Simulation summary

r2SCAN+rVV10 run on clean tungsten (110) surface, reaction SiH3(NSi2H6) → SiH2(NSi2H6)* + H* at a full inhibitor layer of aniline (bound by aniline → C6H6N* + ½ H2; 2.7 per nm²), lateral cell area: 1.48 nm² (remark: the inhibitors move aside, over an unknown barrier) finished: Bader charge of the reacting W atom at the transition state = 0.20 e, Bader charge of the reacting Si atom at the transition state = 1.52 e, Bader charge of the reacting H atom at the transition state = -0.36 e